Computed values

Q: What does r2SCAN0 give for Ba2SrWO6 in C2/m, monoclinic ((010) biaxial strain, ε = +0.75%)?
A: The theoretical minimum direct band gap is 5.491 eV.

Q: What does PBEsol0 give for SrPdS in I4_1md, tetragonal?
A: The theoretical minimum direct band gap is 1.645 eV.

Q: What does TASK give for LuTaSe4 in P2/c, monoclinic (applied [001]–[010] shear of +5.4%)?
A: The theoretical minimum direct band gap is 1.363 eV.

Q: What does HISS give for C16H11ClO in P1?
A: The theoretical minimum direct band gap is 3.364 eV and the hole eff. mass (directional harmonic avg.) is 2.553 mₑ.